| compound | case | method | remark | result |
|---|---|---|---|---|
| amorphous InGaZnO4 quenched at 3 K/ps | Ga atom (bonded to 4 O; 2.73 Å from the defect) at interstitial H (charge +1; as a hydroxyl; nearest metals In at 2.5 Å, In at 2.7 Å, In at 2.7 Å, Zn at 2.7 Å and Ga at 2.7 Å) | HSE06 on r2SCAN geometries | such values missed their lab check; a learned potential made the glass | ⁷¹Ga quadrupole coupling constant (C_Q) 14.2 MHz |
| dried amorphous SiO2, with strained, exposed Si and 1.4 free OH per nm² | reaction O-H* + SiMe3(NMe2) → O-SiMe3* + HNMe2 (first ligand exchange), surface cell area 1.45 nm² | ωB97M-V//r2SCAN+rVV10 with a CCSD(T) cluster correction | r2SCAN+rVV10 missed its lab check on barriers; one patch of a glass that a learned potential made | transition state energy with respect to the isolated reactants -0.47 eV; energy barrier of the reverse surface reaction, from adsorbed products 1.11 eV |